Task: estimate the r2SCAN+rVV10 result for La(CO3)(NO3) in P-6m2.
Answer: ρ 4.15 g/cc, energy above the convex hull of competing phases 24 meV/atom and energy of cohesion 5.52 eV atom⁻¹

Task: estimate the DFT-PBEsol result for Ir$_4$Ga$_5$P in Pna2$_1$.
Answer: K$_0$ 185 GPa

Task: estimate the r2SCAN with the coupling to phonons result for SrErS$_2$ in R$\bar{3}$m.
Answer: linear specific heat coefficient at the r2SCAN level 4.12 mJ/(mol K²)

Q: What does r2SCAN+U give for WMoO$_6$ in P1?
A: The total magnetic moment per atom is 0.0 Bohr magnetons per atom.

Task: estimate the r2SCAN+rVV10 result for AlAs7 in P213.
Answer: calculated band-gap energy 0.5 eV

Task: estimate the DFT (r2SCAN) result for Ta2Co21B6 in Fm-3m.
Answer: formation energy -0.2 eV atom⁻¹

Q: What does hybrid DFT (HSE06) give for Pb15TiO17 in Pmm2?
A: The calculated fundamental gap including spin–orbit effects is 1.88 eV.

Q: What does r2SCAN+rVV10 give for the (0 1 0) facet of Bi$_2$PTe$_3$IBr$_2$ in Cm?
A: The E$_{surf}$ is 0.5 J/m2.